DFT results

HSE06 ΔSCF on r²SCAN+rVV10 geometries predicts that an O atom (in C4H12NO3Si; bonded to 2 O) of the adsorbed product of the step O-SiH2(NEt2)* + O3 → O-SiH(NEt2)(OOOH)* (earlier: SiH2(NEt2)2 binds at O-H and loses NEt2 as HNEt2) on hydroxylated α-cristobalite SiO2(101) (single silanols, 4.9 OH/nm²) (coverage 0.61 per nm²) (remark: not checked against measurements; the product may have lower forms; less sure, as electrons probably drifted into a level that the hole pulls down) has an O 1s binding energy shift referenced to O bonded to 2 O in the free O3 molecule of -6.27 eV.

LAK on r²SCAN geometries predicts that an In atom (bonded to 6 O; to 5 O without the defect; 3.56 Å from the defect) at an O vacancy holding one H (charge +1; as H on metal; the missing O was bonded to 3 In and 1 Zn; nearest metals In at 2.0 Å, In at 2.3 Å, Zn at 2.6 Å, In at 2.7 Å and In at 3.6 Å) in amorphous In-Zn mixed oxide with a molar In-to-Zn ratio of 1:3 (remark: such values missed their lab check, which had only other elements; a learned potential made the glass) has a quadrupole coupling constant C_Q of ¹¹⁵In of -217 MHz.

r²SCAN on HSE06 geometries predicts that Al at the La position neighboring N at the O position in A-type lanthanum sesquioxide (charge +2, spin 1/2, on the O site with 4 La at a mean 2.39 Å, about C1 symmetry, nucleus: La with 7 O at 2.39 to 2.75 Å, 5.42 Å from the atom with the most spin) (remark: the isotropic part lacks core polarization) has an A_iso(¹³⁹La) of 8.37 MHz and an anisotropic ¹³⁹La hyperfine coupling constant b (A∥ = a + 2b) of 1.73 MHz.

RPBE//r²SCAN+rVV10 gives the reaction O(surface) + 2 HBr(g) → 2 Br(surface) + H2O(g) on Br-substituted a-Al2O3 (initially bare, 5.4 O nm⁻² replaced, 2 Br for each) (1.11 nm² cell) (remark: not checked against measurements; a rebuilt layer, which a real surface needn't reach; one patch of a glass that a learned potential made; the slab may be too thin) an average reaction energy from zero to this coverage of -0.42 eV and a ΔE_r averaged over the coverage interval starting at 2.7 nm⁻² and ending at this coverage of 0.02 eV.

r2SCAN gives Ba at the Hf position neighboring a F interstitial in monoclinic hafnium(IV) oxide (space group P2_1/c, no. 14) (charge -3, on the O site with 3 Hf at 2.04 to 2.14 Å) (remark: such values missed their lab check, which had only other elements) a defect-induced change in the 4f binding energy of one hafnium atom 2.2 Å from the center of the defect (initial-state model, relative to the perfect crystal) of -0.64 eV, a defect-induced change in the 4f binding energy of one hafnium atom 2.4 Å from the center of the defect (initial-state model, relative to the perfect crystal) of -0.63 eV and a defect-induced change in the 4f binding energy of one hafnium atom 3.5 Å from the center of the defect (initial-state model, relative to the perfect crystal) of -0.27 eV.

rev-vdW-DF2//r²SCAN+rVV10 gives the reaction Ni* + 2 Cl* + 2 NMe3(g) → NiCl2(NMe3)2(g) at the added Ni atom (originally bonded to 4 Cl) on NiCl2(10-14) with one added NiCl2 unit (1.44 nm² cell) (remark: not checked against measurements) an overall ΔE per removed atom of -1.10 eV.

rev-vdW-DF2 gives an ordered monolayer of the carboxylic acid C13H10O2 (R-COOH → RCOO* + ½ H2, R = biphenyl-4-yl) on bare Rh(111) substrate (remark: not checked against measurements; a small difference, which magnifies errors) a ΔE per added molecule (3.22 → 4.02 molecules/nm², ΔE < 0 favorable) of -2.1 eV and a ΔE per added molecule (4.02 → 4.60 molecules/nm², ΔE < 0 favorable) of -1.6 eV.

LAK on r²SCAN geometries gives an In atom (bonded to 5 O; 3.73 Å from the defect) at an O vacancy holding one H (charge +1; as H on metal; the missing O was bonded to 1 In and 2 Ga; nearest metals Ga at 1.7 Å, Ga at 2.1 Å, In at 2.5 Å, Ga at 3.0 Å and Zn at 3.6 Å) in a-In–Ga–Zn–O with cation ratio In:Ga:Zn = 3:2:1 (remark: such values missed their lab check, which had only other elements; a learned potential made the glass; the sign means little, as η is near 1) a quadrupole coupling constant C_Q of ¹¹⁵In of -152 MHz.

r²SCAN on r²SCAN+rVV10 geometries predicts that reacted EtCOOH (split into C3H5O2 (on Zr) and H (on O)) on bare m-ZrO2(-111) surface (coverage 0.75 per nm²) (remark: other products may be lower) has a vacuum level with the adsorbate relative to that of the adsorbate-free surface of -0.46 eV.

RPBE//r²SCAN+rVV10 gives Ge(111) terminated with 1 ML H (one per top Ge atom) and loaded with 0.8 HF/nm² (1.25 nm² cell) (remark: a rebuilt layer, which a real surface needn't reach; r2SCAN+rVV10 missed its lab check on level shifts) a change in the vacuum level from the unmodified surface, with potentials aligned deep in the slab of 0.48 eV.

r2SCAN predicts that a Zn atom (bonded to 4 O at 1.90 to 2.03 Å) (the higher in coupling of 2 such) in amorphous Ga-Zn oxide (Ga:Zn = 1:5) (defect-free, quenched sample 4) (remark: such values missed their lab check; a learned potential made the glass) has a C_Q (e²qQ/h) of ⁶⁷Zn of 17.8 MHz and a quadrupole asymmetry parameter η of 0.53.

r²SCAN+rVV10 gives initially bare tetragonal SrTiO3(001), TiO2-ended, after adsorbing 14.9 HCl per nm² (1.21 nm² cell) (remark: a rebuilt layer, which a real surface needn't reach) a mean net atomic charge (Bader) before modification, surface Ti that gains 1 added Cl neighbors of 2.34 e, an average Bader charge on surface Ti atoms with 1 added Cl, after surface modification of 2.29 e, an initial mean bond distance to back-bonded O neighbors, intact bonds, for surface Ti that takes up 1 added Cl of 1.955 Å and a final mean length of surviving Ti–O back bonds at surface Ti coordinated by 1 added Cl of 1.940 Å.

rev-vdW-DF2//r²SCAN+rVV10 predicts that the reaction RuO4 → RuO3* + O* (dissociative adsorption) on adsorbate-free Ir(111) (1.02 nm² cell) (remark: not checked against measurements) has a reactant adsorption energy (negative if bound) of -2.80 eV, a reaction energy with the separated reactants as the zero of energy, to the product of -2.78 eV and a reaction energy ΔE, separated reactants → product, at the most favorable site found of -3.31 eV.

LAK on r²SCAN geometries predicts that an In atom (bonded to 6 O; 3.92 Å from the defect) at an O vacancy (charge +2; the missing O was bonded to 3 Ga; nearest metals Ga at 2.1 Å, Ga at 2.3 Å, Ga at 2.7 Å, Ga at 2.7 Å and Ga at 3.8 Å) in amorphous In-Ga mixed oxide with a molar In-to-Ga ratio of 1:5 (remark: such values missed their lab check, which had only other elements; a learned potential made the glass) has a quadrupole coupling constant C_Q of ¹¹⁵In of -205 MHz.

HSE06-D3(BJ)//r²SCAN+rVV10 predicts that the reaction I* + H* → HI(g) (recombinative desorption) at two top atoms that face each other across a trough (Si-I and Ge-H) on otherwise H-saturated Si(110) (1.25 nm² cell) (remark: not checked against measurements) has a reaction energy to the separated products of 3.06 eV.

PBEsol predicts that the band of the bend of OH bonded to Al (2 modes per cell) at the reacting site after the step O-H* + HfCl4 → O-HfCl3* + HCl on AlN(10-10) surface with each top-layer Al capped by one OH and each top-layer N by one H (0.9 nm² cell) (remark: the product may have lower forms) has a mean harmonic wavenumber weighted by IR intensity of 691 cm^-1.

r²SCAN with HSE06 band edges gives interstitial Pt in HfZrO4 (space group Cmmm) (remark: a further charge may be stable; a lower state may be missing; the carriers may be the host's own; a charge may not be stable) a lowest stable charge state q of -4 e.